DFT results

Calculations on an m-HfO2 (010) slab in vacuum (P21/c, 6 cation layers) (p(2×1) cell, clean slab) with LDA on r2SCAN+rVV10 geometries (remark: not checked against measurements) yield a surface energy (mean of both faces) of 1.73 J/m², an energy relative to the bulk monoclinic (P21/c) phase of 474.9 meV per cation and a magnitude of the difference between its faces' vacuum levels of 0.00 eV. Calculations on an m-ZrO2 (-101) slab in vacuum (P21/c, 12 cation layers) (unpassivated) with r2SCAN on r2SCAN+rVV10 geometries (remark: not checked against measurements) yield a surface energy (mean of both faces) of 1.46 J/m², an energy relative to the bulk monoclinic (P21/c) phase of 269.4 meV per cation and a magnitude of the difference between its faces' vacuum levels of 0.00 eV. Calculations on a free-standing (100) film of 6 cation layers cut from monoclinic (P21/c) Hf0.5Zr0.5O2 (Hf and Zr in alternate planes, with 3 H2O taken up on each face per 27 Å² cell) with r2SCAN on r2SCAN+rVV10 geometries (remark: the same calculation in r2SCAN+rVV10 missed its lab check) yield a surface energy (mean of both faces, relative to the crystal and free H2O at 0 K) of -0.44 J/m² and an energy change from the bare film (per H2O taken up, negative if favorable) of -1.297 eV.